DFT-LDA predicts that Sc3Pd2Al3Si (P-62m) has an average DOS within approximately ±0.2 eV of the Fermi level of 0.434 states/eV per atom.
LAK gives B2 RuTi (Pm-3m, No. 221) (shear strain of +2.25% between the [001] and [110] directions) an average DOS within approximately ±0.2 eV of the Fermi level of 0.206 states/eV per atom, an average Fermi velocity of 7.104 10⁵ m/s, a strain energy Es of 2.204 meV per atom and a stress in shear of 2.097 GPa.